According to vdW-DF3-opt1, the (110) surface of MgZrIrAl in F-43m (9.0 Å film) has an E_vac − E_F of 3.79 eV.